Computed values

When a Zn atom (bonded to 4 O at 1.92 to 2.15 Å) in low-density amorphous structure of InGaZnO4 at 4.75 grams per cubic centimetre (defect-free, quenched sample 7) is calculated with r2SCAN with semicore states (remark: such values missed their lab check; a learned potential made the glass), the quadrupole coupling C_Q of ⁶⁷Zn is 27.4 MHz.
We ran HSE06 ΔSCF on r2SCAN+rVV10 geometries on a surface O atom (bonded to Si; accepting an H bond from N, accepting an H bond from O; 0.5 Å below the adsorbate-free surface's top heavy atom) beside reacted Zr(NEt2)4 (turned into C16H42N4Zr (with H2 from the slab, on O)) on α-cristobalite SiO2(101) surface with 4.9 single silanol groups per nm² (coverage 0.61 per nm²) (remark: its lab check passed, but had no case like this; other products may be lower) and found that its core-level O 1s binding energy (from the vacuum level of the adsorbate-free surface, calibrated to one measured line) is 535.17 eV and its core-level O 1s binding-energy shift (relative to the substrate's own line) is -2.78 eV.